DFT (r2SCAN) gives monoclinic WCrO4 in C2/m a formation energy from the elements of -2.35 eV/atom. r²SCAN+rVV10 gives ScNiZn in Pnma a formation energy from the elements of -0.46 eV/atom. DFT (r2SCAN) predicts that orthorhombic CoCaO3 in Cmcm has a formation energy from the elements of -1.98 eV/atom. DFT (r2SCAN) predicts that monoclinic MoCa2N3 in C2/c has a formation energy from the elements of -1.06 eV/atom. DFT (r2SCAN) predicts that Li2SrRh in Pmmn has a formation energy from the elements of -0.11 eV/atom. r²SCAN+rVV10 predicts that VS2 in P63/mmc has a formation energy from the elements of -1.04 eV/atom. In experiments on ZnF2 (P42/mnm), the formation enthalpy is -179 kcal/mol. r²SCAN+rVV10 gives rutile zinc fluoride in P42/mnm a formation energy from the elements of -2.62 eV/atom. r²SCAN+rVV10 gives orthorhombic Zr2HfN in Cmc21 a formation energy from the elements of -1.07 eV/atom. DFT (r2SCAN) predicts that KLiCdO2 in C2/m has a formation energy from the elements of -1.49 eV/atom. DFT (r2SCAN) predicts that pyrite platinum pernitride has a formation energy from the elements of 0.35 eV/atom. DFT (r2SCAN) predicts that cubic CdNi6La12 in Im-3 has a formation energy from the elements of -0.26 eV/atom. DFT (r2SCAN) predicts that triclinic Zn7IrO16 in P1 has a formation energy from the elements of -0.81 eV/atom.